Simulation summary

* Ta2VO6 [P42/mnm], Bi substituting for Ta, 1 in 8: hybrid DFT (HSE06) (remark: not the ground state; doubtful) calculated largest spacing between adjacent energy levels near the Fermi level 1.172 eV